{"formula": "Ca3Ga2Ge2", "sg": "Immm", "case": "(010) face, 4.4 Å thick", "xc": "DFT-LDA", "remark": "doubtful: it includes the strain energy of another functional's geometry", "specific surface energy [J m-2]": 1.0}
{"formula": "lanthanum diarsenide", "sg": "P21/c", "case": "(001) face, 20.3 Å thick", "xc": "GGA-PBEsol", "remark": "doubtful: the gap is so narrow that the bands may be crossed or inverted", "calculated minimum direct band gap [eV]": 0.323}
{"formula": "MnCu2Ga", "sg": "Fm-3m", "xc": "r²SCAN", "mean density of states in a window of roughly ±0.2 eV centred on EF [states/eV per atom]": 0.290, "average electron speed at the Fermi level [10⁵ m/s]": 8.570, "degree of spin polarisation around EF [%]": -5.99, "highest spin moment of any atom [μ_B]": 3.806}
{"formula": "Ti2Cr2C3N", "sg": "R-3m", "xc": "SevenNet-l3i5 (machine-learned potential)", "remark": "without LO-TO splitting", "ω_max(Γ) [1/cm]": 677}